r²SCAN gives cubic GaZnRhSc [F-43m, no. 216] a ⟨V_Bader⟩(Sc) of 10.4 Å³, a ⟨V_Bader⟩(Rh) of 20.4 Å³, a ⟨V_Bader⟩(Zn) of 14.0 Å³ and a ⟨V_Bader⟩(Ga) of 15.8 Å³. r²SCAN predicts that monoclinic Ga5Pt2Sc4 [P2/m, no. 10] has a ⟨V_Bader⟩(Sc) of 11.3 Å³, a ⟨V_Bader⟩(Pt) of 23.6 Å³ and a ⟨V_Bader⟩(Ga) of 21.7 Å³. r²SCAN predicts that LuNi2 Laves phase [Fd-3m] has a ⟨V_Bader⟩(Lu) of 13.9 Å³ and a ⟨V_Bader⟩(Ni) of 14.5 Å³. r²SCAN predicts that WFe3Ir4 [C2/m] has a ⟨V_Bader⟩(W) of 12.6 Å³, a ⟨V_Bader⟩(Fe) of 9.7 Å³ and a ⟨V_Bader⟩(Ir) of 17.0 Å³. r²SCAN predicts that tetragonal Pt4Ca2LiSi3 [P-4m2, no. 115] has a ⟨V_Bader⟩(Li) of 3.0 Å³, a ⟨V_Bader⟩(Ca) of 13.0 Å³, a ⟨V_Bader⟩(Pt) of 26.3 Å³ and a ⟨V_Bader⟩(Si) of 13.1 Å³. r²SCAN+rVV10 gives tetragonal ordered AgI0.5Br0.25Cl0.25 [I-42m, no. 121] a ⟨V_Bader⟩(Ag) of 22.7 Å³, a ⟨V_Bader⟩(I) of 37.6 Å³, a ⟨V_Bader⟩(Br) of 31.5 Å³ and a ⟨V_Bader⟩(Cl) of 26.9 Å³. r²SCAN+U gives rhombohedral WSb3P6O24 [R3, no. 146] a ⟨V_Bader⟩(W) of 8.5 Å³, a ⟨V_Bader⟩(Sb) of 12.1 Å³, a ⟨V_Bader⟩(P) of 2.9 Å³ and a ⟨V_Bader⟩(O) of 16.5 Å³. r²SCAN+rVV10 predicts that orthorhombic tribromofluoromethane (CBr3F) [Pnma, no. 62] has a ⟨V_Bader⟩(C) of 6.4 Å³, a ⟨V_Bader⟩(Br) of 35.2 Å³ and a ⟨V_Bader⟩(F) of 14.2 Å³. r²SCAN gives monoclinic OsLi5O5 [C2/m, no. 12] a ⟨V_Bader⟩(Li) of 3.1 Å³, a ⟨V_Bader⟩(Os) of 10.6 Å³ and a ⟨V_Bader⟩(O) of 15.3 Å³. r²SCAN+U gives KNp4O12 [C2/m] a ⟨V_Bader⟩(K) of 17.0 Å³, a ⟨V_Bader⟩(Np) of 15.1 Å³ and a ⟨V_Bader⟩(O) of 16.7 Å³. r²SCAN predicts that orthorhombic In3Ir2Sr3 [Cmcm, no. 63] has a ⟨V_Bader⟩(Sr) of 20.9 Å³, a ⟨V_Bader⟩(Ir) of 32.9 Å³ and a ⟨V_Bader⟩(In) of 29.9 Å³. r²SCAN gives orthorhombic W3V5 [Cmmm, no. 65] a ⟨V_Bader⟩(V) of 11.5 Å³ and a ⟨V_Bader⟩(W) of 18.9 Å³. r²SCAN gives La12GeSi6 [Im-3] a ⟨V_Bader⟩(La) of 29.1 Å³, a ⟨V_Bader⟩(Ge) of 43.9 Å³ and a ⟨V_Bader⟩(Si) of 28.3 Å³. r²SCAN gives monoclinic Au3Mg9Ca [C2/m, no. 12] a ⟨V_Bader⟩(Ca) of 16.3 Å³, a ⟨V_Bader⟩(Mg) of 11.1 Å³ and a ⟨V_Bader⟩(Au) of 52.0 Å³. r²SCAN gives Ca8Pt2Bi [C2/m] a ⟨V_Bader⟩(Ca) of 19.0 Å³, a ⟨V_Bader⟩(Pt) of 61.6 Å³ and a ⟨V_Bader⟩(Bi) of 67.3 Å³. r²SCAN+U predicts that MgFeCrO4 [Imma] has a ⟨V_Bader⟩(Mg) of 5.3 Å³, a ⟨V_Bader⟩(Fe) of 7.5 Å³, a ⟨V_Bader⟩(Cr) of 7.6 Å³ and a ⟨V_Bader⟩(O) of 13.5 Å³.